Cu2 O5 Sr2 [Pbam], geometry optimized at the r²SCAN level, axis convention c < a < b by DFT (r2SCAN) (remark: it has a gap, or nearly one, in some functional, so may be no metal) -> ρ₀λ product along a (constant mean free path approximation) 77.6 ×10⁻¹⁶ Ω m², product of bulk resistivity and electron mean free path for current along b, with constant mean free path 123 ×10⁻¹⁶ Ω m², ρ₀λ product along c (constant mean free path approximation) 29.7 ×10⁻¹⁶ Ω m², product of bulk resistivity and electron mean free path ρ0λ (constant λ, conductivity averaged over directions) 54.8 ×10⁻¹⁶ Ω m²
Ta_Co in CoAl(110) (Al/Co-terminated, site depth 0.2 Å) by r2SCAN+rVV10 on rescaled rev-vdW-DF2 geometries (remark: the same calculation in rev-vdW-DF2 missed its lab check on pure metals; the slab may have a lower magnetic state) -> ΔE for host + Ta(s) → host with Ta replacing one Co + Co(s, ferromagnetic) 1.45 eV
a-InGaZnO (In:Ga:Zn = 5:1:6), O atom (bonded to 2 In and 2 Zn; 3.58 Å from the defect) at an O vacancy holding two H (charge +2; as one H on metal and a hydroxyl; the missing O was bonded to 2 In and 1 Ga; nearest metals Ga at 1.7 Å, In at 2.1 Å, Zn at 3.2 Å, In at 3.3 Å and Zn at 3.4 Å) by DFT (r2SCAN) (remark: such values missed their lab check; a learned potential made the glass) -> ¹⁷O NMR quadrupolar coupling parameter C_Q 5.18 MHz, asymmetry parameter η of the electric field gradient tensor 0.59
amorphous WO3 surface bearing 4.1 OH groups per square nanometer, a model of the native oxide on W metal, reaction O-H* + HfCp2Me2 → O-Hf(C5H5)Me2* + CpH (HfCp2Me2 = bis(cyclopentadienyl)dimethylhafnium), in-plane cell area 1.46 nm², pressure of the gas 10 Pa by transition-state theory on optB88-vdW//r2SCAN+rVV10 (remark: r2SCAN+rVV10 missed its lab check on sticking probabilities; a higher saddle may lie on the way; an unconfirmed saddle; one patch of a glass that a learned potential made; with estimated vibrations) -> log10(k/s⁻¹) from the adsorbed state at 250 °C 1.3
aminated m-HfO2(001) (3.8 bridging NH2/nm², 3.8 bridging OH/nm²), etch step *Hf + *NH2 + HI(g) → *Hf-I + NH3(g) (HI turning NH2 into NH3), cell area 1.06 nm² by rev-vdW-DF2//r2SCAN+rVV10 (remark: not checked against measurements; a better way to the gas may need less; no saddle was found; the surface is metastable, as it has a lower form) -> effective barrier including desorption, defined as the largest rise from any state to a later state 1.03 eV
Ta at the (10-13)[1-210] symmetric tilt boundary in hexagonal close-packed Ru, 1.5 solute atoms/nm² by RPBE (remark: the same calculation in r2SCAN missed its lab check) -> E_seg at the most stable site (reference: most stable site in bulk Ru, negative = bound) -0.54 eV
perovskite PrAlO3, stress-free, space group R-3c, pseudocubic axes a ≤ b ≤ c by r2SCAN+rVV10 -> lattice parameter along the a axis 3.761 Å, cell parameter along the b axis 3.762 Å, lattice parameter c 3.762 Å, V per formula unit 53.23 Å^3
the product complex of the gas-phase ligand exchange MoF5 + AlCl3 → MoClF4 + AlCl2F, doublet by ωB97X-V -> F···Al separation in the additional bonding contact between the reactants 1.80 Å, order of the additional fluorine-aluminum bond between the two reacting species from Mayer analysis 0.62, sum of Hirshfeld charges on the atoms of the first reactant 0.02 e, Nα − Nβ on the first reactant fragment 0.89
gaseous Ni(tmeda)Cl2, tmeda: tetramethylethylenediamine by ωB97M(2)//PBE0-D3(BJ) -> energy of the broken-symmetry singlet relative to the triplet 19.8 kJ/mol
F-substituted hydroxylated α-Al2O3(0001), initially 15.3 bridging OH per nm², with 5.1 per nm² of them replaced by F, reaction OH(surface) + 1/2 F2(g) → F(surface) + 1/2 O2(g) + 1/2 H2(g), cell area 1.37 nm² by r2SCAN+rVV10 (remark: not checked against measurements) -> average ΔE of reaction over the coverage range from zero to the present coverage -1.03 eV
diamond (Fd-3m) with N on 0.781% of the C sites (1.4×10²¹ cm⁻³), periodic array of neutral dopants, at the undoped r2SCAN lattice, site symmetry 3m, no spin-orbit coupling by HSE06 on r2SCAN geometries (remark: not checked against measurements) -> ΔEV on doping (host-core aligned) -0.010 eV, band-unfolding weight of the VBM state 97 %, projection of the VBM state onto N 2.0 %, exchange splitting of the valence band maximum (minority minus majority spin) 0.028 eV, CBM energy of the doped crystal relative to the pristine CBM, after alignment at the host cores -0.066 eV, remaining spectral weight at the bottom of the conduction band 77 %
complex of B-for-Ga and Sc-for-Ga substitutions at a (10-10)-plane 180° domain wall in the wurtzite phase of GaN, zigzag inversion domain boundary IDB*, charge state 0, defect at fractional coordinates (0.333, 0.667, 0) and (-0.333, 0.333, -0.5) of the non-polar parent cell, one defect per 99 Å² of wall by r2SCAN+rVV10 -> d_min(B) at the lowest-energy domain-wall site 1.60 Å, AIM charge of B (Bader partitioning) at its optimal site at the domain wall 2.21 e, d_min(Sc) at the lowest-energy domain-wall site 2.04 Å, AIM charge of Sc (Bader partitioning) at its optimal site at the domain wall 1.90 e, shortest bond length of B in the energetically favoured domain 1.61 Å, QB(B), lower-energy domain 2.20 e
polar orthorhombic (Pca21) ZrO2 with Ba on 3.12% of the cation sites and compensating vacancies on 1.56% of the O sites, (001) film at -3% biaxial strain, one quasi-random Zr31BaO63 cell, single domain, axis 1 the long one and 3 along the polarization as counted from fluorite by r2SCAN+rVV10 -> elastic constant C33 without internal-strain relaxation 424 GPa
a-InGaZnO (In:Ga:Zn = 2:1:1), Zn atom (bonded to 5 O; to 4 O without the defect; 3.45 Å from the defect) at interstitial H (charge -1; as a hydroxyl; nearest metals In at 2.7 Å, In at 2.8 Å, In at 2.9 Å, Ga at 2.9 Å and Ga at 2.9 Å) by DFT (r2SCAN) (remark: such values missed their lab check; a learned potential made the glass; metals trap two of the electrons, and in HSE06 such forms are almost never as stable as charge +1; includes a lasting rearrangement of the glass) -> QCC C_Q for Zn-67 -21.8 MHz, asymmetry parameter η of the electric field gradient tensor 0.75
bare, unpassivated (110) RuAl, Cl atom (bonded to Sn) of intact adsorbed SnCl4, 1.00 nm⁻² coverage by r2SCAN on r2SCAN+rVV10 geometries (remark: partly dissociated, with a bond stretched by over 18%; at best metastable, as a reacted form is lower; a charge-transfer final state, so the main line may lie higher) -> final-state partial charge on Cl from Bader analysis, including the charge of the core hole 0.05 e, change in adsorbate Bader electron population from the ground state to the core-hole state (overestimates electron transfer) 0.73
Hf1 O4 Zr1 [Pc], manganese interstitial defect, ordered alloy, lowest-energy configuration along the migration path by DFT (r2SCAN) (remark: a rival form or path lies close; the supercell may bias an open shell's anisotropy; not checked against measurements) -> algebraically smallest eigenvalue of Pij, the elastic dipole tensor, in the +3 charge state with EF at the valence-band edge (positive if the crystal expands) 13.2 eV, intermediate principal component of the defect elastic dipole in charge state +3, Fermi energy at the valence-band maximum, positive for a defect that expands the host 16.0 eV, highest elastic dipole principal value for the defect with charge +3, Fermi level at the top of the valence band (expansion positive) 33.0 eV
Rh [Fm-3m], substitutional Co solute on the Rh site at a coherent (111) twin boundary by DFT (r2SCAN) -> cobalt Bader net charge at the nearest site to the fault plane 0.48 e, nearest-neighbor distance of Co on the site nearest the fault plane 2.662 Å, Bader charge on Co in the bulk-like region far from the fault 0.49 e, distance between Co and its closest neighboring atom, far from the fault 2.666 Å, relaxation volume far from the fault -1.9 Å^3
Ti–Pt pair (neutral atoms, isolated), ΔE = E_pair − ΣE_atom, lowest electronic state identified by scalar-relativistic Hartree-Fock (remark: not checked against measurements) -> energy relative to the separated atoms at R = 0.3 Å 9624.1 eV, energy relative to the separated atoms at R = 0.35 Å 6441.5 eV, energy relative to the separated atoms at R = 0.4 Å 4410.9 eV, energy relative to the separated atoms at R = 0.45 Å 3097.7 eV, energy relative to the separated atoms at R = 0.5 Å 2236.4 eV, energy relative to the separated atoms at R = 0.6 Å 1240.2 eV
the gas-phase dissociative electron attachment e⁻ + SeMe(SiH3) → Se(SiH3) + CH3⁻ by r2SCAN-D4//ωB97X-D3(BJ) (remark: not checked against measurements) -> reaction threshold energy from thermochemistry at 0 K 2.58 eV
alpha-quartz SiO2 [P3221], Hf on Si's site next to interstitial F, charge -1, atom: F with 1 Hf at 2.00 Å and 3 O at 2.48 to 2.56 Å, part of the defect by HSE06 ΔSCF on r2SCAN geometries (remark: such values missed their lab check, which had only other elements) -> F 1s core-level shift with respect to F_O in the +1 charge state -7.70 eV
gaseous TeS, name: tellurium monosulfide by PBE0-D3(BJ)//ωB97X-D3(BJ) (remark: not checked against measurements) -> vertical IP 8.78 eV, adiabatic ionisation potential (AIP) 8.77 eV, vertical EA 1.81 eV, VDE (anion) 2.02 eV
amorphous InGaZnO4, metal with a share of the trapped electrons at an O vacancy holding one H (charge -1; with two electrons trapped on metals) by HSE06 ΔSCF on r2SCAN geometries (remark: not checked against measurements; a learned potential made the glass; without the cell's charged background, about 0.2 eV higher per unit of positive charge; some sites may ionize in a larger cell; some sites aren't minima in HSE06; some sites include a lasting rearrangement of the glass; most sites are probably less stable than at charge +1) -> average In 3d chemical shift for indium bonded to 3 O (11 sites, relative to the mean indium binding energy in the defect-free film) -0.25 eV, average In 3d chemical shift for indium bonded to 4 O (16 sites, relative to the mean indium binding energy in the defect-free film) -0.59 eV, average In 3d chemical shift for indium bonded to 5 O (5 sites, relative to the mean indium binding energy in the defect-free film) -0.50 eV
periclase (MgO), platinum replacing magnesium, uncharged, 2 unpaired e⁻ by HSE06 (partly with r2SCAN force constants) + T-matrix and Boltzmann transport (remark: the same calculation in r2SCAN missed its lab check; leaves out scattering by the defect's spin or reorientation) -> n_defect for a 10% reduction in κL at 300 K 1.7e+19 cm⁻³, n_defect for a 50% reduction in κL at 300 K 2.9e+20 cm⁻³
1,2,4-triazole adsorbed on TiN(111), with a full layer of NH in the places of the next N, coverage 1.08 per nm², intact by r2SCAN+rVV10 (remark: an idealized termination) -> distortion energy of the surface on adsorption 0.11 eV, ΔE_def of the adsorbate 0.02 eV, ΔE_int of the deformed adsorbate and slab -0.68 eV, nonlocal dispersion contribution to the adsorption energy -0.23 eV
Hf on Mo's site beside a vacancy of Se in free-standing monolayer 2H-MoSe2 by dielectric-dependent range-separated hybrid r2SCAN (remark: such values missed their lab check) -> ε(1-/2-) − Ev 1.81 eV, Ec − ε(1-/2-) 0.63 eV, (-1/-2) charge transition level relative to the vacuum level -4.18 eV
single Mo adatom on Nb(1 ML, pseudomorphic)/W(110) by RPBE (remark: the same calculation in r2SCAN+rVV10 missed its lab check on metal adatoms; the added element's arrangement is assumed) -> adatom adsorption energy E_ads (gas-phase atom as zero, negative if bound) -3.906 eV
transition state of the gas-phase abstraction Ir(EtCp)(cod) + OH → Ir(cyclo[C(CHCH3)CHCHCHCH])(cod) + H2O, doublet path; cod: 1,5-cyclooctadiene by ωB97X-D3(BJ) -> length of the C-H bond being cleaved 1.18 Å, Mayer bond index of the breaking C···H bond 0.72, r(O–H) for the bond being formed 1.40 Å, forming-bond O-H Mayer BO 0.31
Nb–N bond cleavage in NbO(OH)2-NHNbO(OH)2 (a cluster model of the oxidized niobium nitride surface) by F⁻ in aqueous solution, plus 3 explicit H2O, etchant conc. 1 M, route beginning with attachment of the incoming group to the metal by ωB97M-V/SMD//B3LYP-D4 (remark: this method missed its lab check; the vibrations don't confirm a saddle; the metal has fewer neighbors than in many solids, so may react far more easily than its film; the metal may hold too few waters; ωB97M-V's barriers on metals are below measured ones; forms with a further bridge, which can be much lower, were left out) -> Gibbs free energy of activation ΔG‡ at 25 °C for the greatest climb from the reactants or any previously reached minimum 53.5 kJ/mol, decadic logarithm of the Eyring–Polanyi rate per bond in s⁻¹ at 25 °C with etchant at 1 mol dm⁻³ 3.4
HfO2:Gd,Ce (antipolar Pbca, Gd = 6.25% of cations, Ce = 3.12% of cations, compensating V_O = 1.56% of O sites), zero pressure, one Hf29Gd2CeO63 SQS by r2SCAN+rVV10 -> average Bader charge per Gd atom 2.21 e, average Bader charge per Hf atom 2.73 e, average Bader charge per Ce atom 2.40 e, average Bader charge per O atom -1.36 e
Rh3 Sc1 Si7 [R-3c], r²SCAN geometry by DFT (r2SCAN) -> ⟨vF⟩ 3.95 ×10⁵ m/s
reaction Ti(NH2)2(g) + e⁻ → Ti(NH2)⁺(g) + NH2(g) + 2e⁻ by PBE0-D3(BJ)//ωB97X-D3(BJ) (remark: not checked against measurements) -> reaction threshold energy from thermochemistry at 0 K 10.23 eV
gas-phase dissociative electron attachment e⁻ + WF5(NEtMe) → WF5⁻ + NEtMe by B2GP-PLYP-D3(BJ)//ωB97X-D3(BJ) (remark: not checked against measurements) -> reaction threshold energy from thermochemistry at 0 K 1.07 eV